Crystal, Space group, Case, Method, Result
Ca2CrO6Ti, "P4/mmm, No. 123", under an applied pressure of 4 GPa, PBE, density of states within about 0.2 eV of the Fermi energy 0.303 states/eV per atom; DOS spin polarization near E_F 98.60 %; largest on-site spin moment 1.810 μB
AlBN2, "P3m1, No. 156", ε_biax = +3% in the (0001) plane, HSE06@PBE, theoretical energy gap 5.81 eV
CoGa3Ho, "Pm-3m, No. 221", -, PBE, mean atomic volume 16.7 Å³/atom
O9Pb3Ti2Zr, "P4mm, No. 99", "+2% biaxial strain parallel to (001), zero out-of-plane strain", PBEsol, theoretical minimum vertical band gap 2.002 eV